Computed values

rev-vdW-DF2//r2SCAN+rVV10 predicts that the reaction O-AlMeCl* + H2O → O-AlCl(OH)* + CH4 (co-reactant's ligand exchange; following O-H* + AlMe2Cl → O-AlMeCl* + CH4; the grafted Al is bonded to one O and one OH of the surface) on α-cristobalite SiO2(101) with 4.9 single silanols per nm² (1.63 nm² cell) (remark: r2SCAN+rVV10 missed its lab check on barriers) has a forward reaction barrier from the adsorbed state of 1.09 eV, a transition-state energy relative to the separated reactants of 0.07 eV and an E_a,rev (from adsorbed products) of 1.58 eV. HSE06-D3(BJ)//r2SCAN+rVV10 predicts that the reaction SnH2* → Sn* + H2(g) (elimination from an adsorbed fragment; the group's H leaves with one of its own H atoms) bridging neighbouring atoms of two dimers in one row (Si and Si) on otherwise H-terminated Si(001)-(2×1) (cell area 2.36 nm²) (remark: not checked against measurements) has an energy barrier of 1.69 eV and an activation barrier for the reverse reaction, starting from the adsorbed products of 1.19 eV.